{"formula": "GaAs (gallium monoarsenide)", "sg": "#216", "case": "perfect screw dislocation, dislocation with b = 1/2⟨110⟩ lying along ⟨110⟩, lowest-lying core structure located, periodic dipole model, 20 Å between cores", "xc": "DFT-r2SCAN", "remark": "not checked against measurements", "min. core bond angle [deg]": 87, "widest bond angle at the dislocation core [deg]": 129, "lower bound of the signed atomic volume change (Voronoi, vs. bulk) at the core [%]": -4.1, "max[(V_Voronoi − V_bulk)/V_bulk] over core atoms [%]": 8.8}